Simulation summary

A neutral C-site vacancy in Nb2AlC MAX phase (C-rich limit) was studied in r2SCAN, where its E_form equals 2.47 eV.

Within r2SCAN, a neutral C-site vacancy in TiVC2 (R-3m) (C-rich limit) is found to have an E_form of -0.08 eV.